Q: What does r²SCAN + Landauer transport give for Ni impurity at the (111) Σ7 twist grain boundary in fcc Cu (taking the place of copper atoms, 2.58 solute atoms per square nanometre) (remark: this method missed its lab check on pure metals' clean boundaries; the solute hardly binds there; the solute's site lies off the boundary plane; the solute changed the boundary's structure; may not be converged)?
A: The increase in resistance-area product over the clean boundary is 0.053 fΩ m², the RA is 0.157 fΩ m², the average reflection probability R is 14.9 % and the Landauer G/A is 0.9495 ×10¹⁵ S/m².

Task: estimate the r²SCAN+rVV10 result for one He atom in non-crystalline TiSi$_{2}$O$_{6}$ (most favorable site in one cell, center to nearest glass atom 2.76 Å before insertion, shortest contact after insertion 2.84 Å for He–O, no thermal motion) (remark: a learned potential made the glass; bonds of the glass change; counted from a lower form of the glass).
Answer: harmonic vibrational frequency of the guest's highest mode with the glass atoms frozen 180 cm^-1, harmonic vibrational frequency of the guest's 2nd highest mode with the glass atoms frozen 90 cm^-1 and 3rd highest harmonic frequency from the guest-only partial Hessian 70 cm^-1

Task: estimate the GGA-PBEsol result for the band of the C-C stretch of CH bonded to two C and Ru (mixed with the bend of CH bonded to two C and Ru; the higher in wavenumber of 2 such; 2 modes per cell) at the reacting site before the step O-Ru(C5H5)* + H2O → O-Ru(OH)* + CpH (earlier: RuCp2 binds at O-H and loses Cp as CpH) on α-cristobalite SiO2(101) with 4.9 single silanols per nm² (1.6 nm² cell) (remark: not checked against measurements; rough, from few k-points).
Answer: total in-plane IR intensity per cell (both components added) 2.5 km/mol

Q: What does HISS give for the $\mathrm{C_{Ge}}$-$\mathrm{Bi_{Ge}}$ associate in Ge (N↑ − N↓ equivalent to 0 μB at q = +1 and 1 μB at q = 0)?
A: The mass-weighted atomic displacement between the relaxed +1 and 0 charge states is 3.47 amu^½ Å and the largest single-atom relaxation between charge states +1 and 0 is 0.40 angstrom.

Task: estimate the optB88-vdW on rev-vdW-DF2 geometries result for an ordered monolayer of the phosphonic acid C4H11O3P (R-PO(OH)2 → RPO3H* + H*, R = butyl, H* on a surface anion) on bare MgO(100) (4.55 molecules per nm², 2 per cell) (remark: this kind of calculation missed its lab check; such changes were mostly too negative; protons moved, so the layer isn't quite the equation's product; the molecules pull a cation off the surface, and may etch it).
Answer: ΔWF upon coating (vacuum-level offset, band bending not included) -0.68 eV

Q: What does rev-vdW-DF2 give for solid Zn2(C7H14NS2)4 (C7H14NS2 has SMILES CCCCN(CC)C(=S)[S-]) (molecular crystal, space group Pbca, 4 formula units per primitive cell, an ordered model of a disordered crystal)?
A: The crystal density is 1.410 g/cc, the smallest lattice constant is 11.680 angstrom, the second-largest lattice constant is 14.173 angstrom and the longest cell axis length is 23.797 angstrom.

Task: estimate the LDA on r²SCAN+rVV10 geometries result for a free-standing (001) film of 6 cation layers cut from antipolar orthorhombic (Pbca) HfO2 (indexed on a 10.0 × 5.2 × 5.0 Å cell, bare, doped with 1 La for Hf and 1 interstitial H per 52 Å² cell, dopants in the middle layers) (remark: not checked against measurements; includes a rearrangement of a face).
Answer: dopant solution energy (H$_{2}$O and hexagonal La$_{2}$O$_{3}$ consumed, monoclinic HfO$_{2}$ formed) -0.038 eV per La and absolute value of the change in the vacuum potential jump on dopant incorporation 0.89 eV

Task: estimate the G0W0@ωB97X-D3(BJ)//ωB97X-D3(BJ) result for gaseous AlMe2(OPh) (name: dimethyl(phenoxo)aluminium) (remark: not checked against measurements).
Answer: binding energy of occupied level 2, counted from the highest, with levels of like energy grouped 9.1 eV, binding energy of occupied level 3, counted from the highest, with levels of like energy grouped 10.3 eV, binding energy of occupied level 4, counted from the highest, with levels of like energy grouped 11.1 eV, binding energy of occupied level 5, counted from the highest, with levels of like energy grouped 11.9 eV, binding energy of occupied level 6, counted from the highest, with levels of like energy grouped 12.2 eV and binding energy of occupied level 7, counted from the highest, with levels of like energy grouped 12.6 eV

Q: What does ωB97M-V/SMD//B3LYP-D4 give for the fourth transition state in the aqueous cleavage of the Si-H bond of SiH(NH2)2-H (a cluster model of hydrogen-rich nitride or polysilazane) by water (3 further explicit waters, in pure water, associative path; at this point: Si-O forms and 2 H transfers)?
A: The Wiberg bond order between the central Si and the leaving H is 0.85, the IAO atomic charge at the Si centre is 1.25 e, the leaving-hydrogen IAO charge is -0.23 e and the Wiberg bond index of the forming Si–O bond is 0.18.

Task: estimate the HSE06 ΔSCF on r²SCAN geometries result for a Ga atom (neighbours O at 1.82, 1.84 and 1.85 Å; H at 1.64 Å; nearest metal Zn at 2.89 Å; 1.64 Å from the defect) at an O vacancy holding one H (charge +1; as H on metal; the missing O was bonded to 1 Ga and 3 Zn; nearest metals Ga at 1.7 Å, Zn at 2.0 Å, Zn at 2.3 Å, Zn at 2.4 Å and Zn at 3.4 Å) in amorphous ternary oxide containing gallium and zinc in a mole ratio of 1 to 5 (remark: not checked against measurements; a learned potential made the glass; without the cell's charged background, about 0.2 eV higher per unit of positive charge).
Answer: ΔBE(Ga 2p) relative to the Ga mean in the defect-free film 0.17 eV

Q: What does PBEsol ΔSCF on r²SCAN+rVV10 geometries give for a surface Si atom (bonded to 3 Si, and to Zr of the adsorbate; 0.3 Å above the adsorbate-free surface's top heavy atom) beside reacted ZrCl4 (split into Cl3Zr (on Si) and Cl (on Si)) on clean silicon (111) surface with its 2×2 adatom–rest-atom reconstruction (adsorption density 0.65 nm⁻²) (remark: its lab check passed, but had no case like this; the real surface's full reconstruction is left out; other products may be lower)?
A: The Si 2p3/2 BE (vs. E$_{vac}$ of the adsorbate-free surface, one-point calibration to experiment) is 104.57 eV and the Si 2p3/2 BE shift from the substrate signal is 0.35 eV.

Task: estimate the HSE06 ΔSCF on r²SCAN+rVV10 geometries result for a C atom (in C2H5; bonded to 2 H and C, and to Si of the surface) of reacted ZnEt2 (split into C2H5Zn (on C and Si) and C2H5 (on Si)) on bare 4H-SiC(11-20) (coverage 0.93 per nm²) (remark: not checked against measurements; other products may be lower).
Answer: C 1s BE shift from C bonded to 2 H, C and Zn in gaseous ZnEt2 -0.43 eV